Simulation summary

Al8Cu4RhCo3 (Imm2) | hybrid DFT (HSE06) | theoretical bandgap: 0.00 eV
In2Sc4O (I4/mmm) | hybrid DFT (HSE06) | theoretical bandgap: 0.00 eV
Au2Ca2Ba (Cmc21) | DFT (LDA) | theoretical bandgap: 0.00 eV
In3ZrHf2, slab cut parallel to the (010) plane, ~13 Å slab cut parallel to {110} of the tetragonal parent structure, with Sn occupying the outermost In sites | rev-vdW-DF2 | theoretical bandgap: 0.00 eV